| formula | symmetry | case | method | calculated band gap [eV] |
|---|---|---|---|---|
| BaTi2InO6 | Cm | on the lattice of BaTi2AlO6 | HSE06 | 1.47 |